When an O atom (bonded to 2 In and 1 Zn; 3.67 Å from the defect) at interstitial H (charge +1; as a hydroxyl; nearest metals Ga at 2.5 Å, In at 2.6 Å, In at 2.6 Å, In at 2.9 Å and In at 3.1 Å) in amorphous In-Ga-Zn oxide (In:Ga:Zn = 5:1:3) is calculated with DFT-r2SCAN (remark: such values missed their lab check; a learned potential made the glass), the quadrupole coupling C_Q of ¹⁷O is 4.35 MHz and the field-gradient asymmetry η is 0.78.

We ran LAK on r²SCAN geometries on an O atom (bonded to 4 In at 2.13 to 2.20 Å) in a-InGaO (In:Ga = 3:1) (quenched sample no. 7, free of defects) (remark: such values missed their lab check; a learned potential made the glass; the sign means little, as η is near 1) and found that its quadrupole coupling C_Q of ¹⁷O is 1.12 MHz.

We ran LAK on r²SCAN geometries on an O atom (bonded to 2 Ga and 1 Zn at 1.84 to 1.94 Å) (the 3rd highest in coupling of 3 such) in a-GaZnO (Ga:Zn = 2:1) (quenched sample no. 5, free of defects) (remark: such values missed their lab check; a learned potential made the glass) and found that its quadrupole coupling C_Q of ¹⁷O is 3.64 MHz.

We ran r²SCAN with semicore states on an O atom (bonded to 3 Ga at 1.85 to 1.93 Å) in a-InGaO (In:Ga = 1:5) (quenched sample no. 4, free of defects) (remark: such values missed their lab check; a learned potential made the glass) and found that its quadrupole coupling C_Q of ¹⁷O is 6.90 MHz.

We ran DFT-r2SCAN on an O atom (bonded to 1 In and 2 Ga; to 2 In and 2 Ga without the defect; 2.96 Å from the defect) at an O vacancy holding one H (charge -1; as H on metal; the missing O was bonded to 3 Ga; nearest metals Ga at 1.6 Å, Ga at 2.1 Å, Ga at 2.9 Å, In at 3.1 Å and In at 3.4 Å) in a-InGaO (In:Ga = 1:2) (remark: such values missed their lab check; a learned potential made the glass; metals trap two of the electrons, and in HSE06 such forms are almost never as stable as charge +1; includes a lasting rearrangement of the glass) and found that its quadrupole coupling C_Q of ¹⁷O is 6.14 MHz and its field-gradient asymmetry η is 0.44.

When an O atom (bonded to 3 In and 1 Zn; 3.19 Å from the defect) at interstitial H (charge -1; as a hydroxyl; nearest metals In at 2.5 Å, In at 2.6 Å, In at 2.8 Å, In at 2.9 Å and In at 3.3 Å) in a-InZnO (In:Zn = 1:2) is calculated with HSE06 on r²SCAN geometries (remark: such values missed their lab check; a learned potential made the glass; metals trap two of the electrons, and in HSE06 such forms are almost never as stable as charge +1; includes a lasting rearrangement of the glass), the quadrupole coupling C_Q of ¹⁷O is -2.94 MHz.

We ran LAK on r²SCAN geometries on an O atom (bonded to 4 In; to 3 In and 1 Ga without the defect; 2.27 Å from the defect) at an O vacancy (charge +2; the missing O was bonded to 4 In; nearest metals In at 1.8 Å, In at 2.3 Å, In at 2.5 Å, In at 2.8 Å and Ga at 3.5 Å) in a-InGaO (In:Ga = 2:1) (remark: such values missed their lab check; a learned potential made the glass; includes a lasting rearrangement of the glass) and found that its quadrupole coupling C_Q of ¹⁷O is 4.86 MHz.

We ran HSE06 on r²SCAN geometries on an O atom (bonded to 4 In; 2.27 Å from the defect) at an O vacancy (charge +2; the missing O was bonded to 4 In; nearest metals In at 2.0 Å, In at 2.6 Å, In at 2.6 Å, In at 2.7 Å and In at 3.6 Å) in amorphous In-Ga-Zn-O (In:Ga:Zn = 4:1:1) (remark: such values missed their lab check; a learned potential made the glass; includes a lasting rearrangement of the glass; the sign means little, as η is near 1) and found that its quadrupole coupling C_Q of ¹⁷O is -1.11 MHz.

We ran HSE06 on r²SCAN geometries on an O atom (bonded to 2 In and 2 Zn; 2.58 Å from the defect) at an O vacancy with one H 2.1 Å away (charge -1; as H on metal; the missing O was bonded to 2 Ga and 1 Zn; the metals nearest to the vacant site are Ga at 1.4 Å, Ga at 1.4 Å, Zn at 2.1 Å, In at 3.1 Å and Zn at 3.1 Å) in amorphous In-Ga-Zn-O (In:Ga:Zn = 1:1:2) (remark: such values missed their lab check; a learned potential made the glass; metals trap two of the electrons, and in HSE06 such forms are almost never as stable as charge +1) and found that its quadrupole coupling C_Q of ¹⁷O is 1.72 MHz.

When an O atom (bonded to 3 Ga; 3.73 Å from the defect) at an O vacancy holding two H (charge +2; as one H on metal and a hydroxyl; the missing O was bonded to 3 Ga; nearest metals Ga at 1.6 Å, Ga at 2.6 Å, Ga at 3.0 Å, Ga at 3.3 Å and Ga at 3.3 Å) in amorphous Ga-Zn oxide (Ga:Zn = 5:1) is calculated with HSE06 on r²SCAN geometries (remark: such values missed their lab check; a learned potential made the glass), the quadrupole coupling C_Q of ¹⁷O is 7.06 MHz.

We ran LAK on r²SCAN geometries on an O atom (bonded to 2 In and 2 Zn; 3.36 Å from the defect) at an O vacancy holding one H (charge +1; as H on metal; the missing O was bonded to 1 Ga and 2 Zn; nearest metals Ga at 1.8 Å, Zn at 1.9 Å, Zn at 2.1 Å, Zn at 2.9 Å and Ga at 3.3 Å) in amorphous In-Ga-Zn-O (In:Ga:Zn = 2:1:3) (remark: such values missed their lab check; a learned potential made the glass) and found that its quadrupole coupling C_Q of ¹⁷O is 1.91 MHz.

When an O atom (bonded to 1 In and 2 Ga at 1.84 to 2.10 Å) in amorphous In-Ga-Zn-O (In:Ga:Zn = 3:1:1) (quenched sample no. 5, free of defects) is calculated with LAK on r²SCAN geometries (remark: such values missed their lab check; a learned potential made the glass), the quadrupole coupling C_Q of ¹⁷O is 5.35 MHz.